AlCl3 adsorbate on Al-terminated RuAl(100) bearing 5.6 Cl atoms nm⁻², supercell area of 1.07 nm² by rev-vdW-DF2 (remark: the search may have missed a lower arrangement of the layer) → minimum bond length from adsorbed-species aluminum to surface ruthenium 2.54 Å, shortest adsorbate-surface Al-Al bond length 2.67 Å, minimum bond length from adsorbed-species chlorine to surface aluminum 2.34 Å, longest intra-adsorbate Al-Cl bond length 2.27 Å